First-principles data

Within DFT (r2SCAN), a (0001) slab of Fe7Ta3O18 (P312) is found to have a surface energy of 1.8 J/m².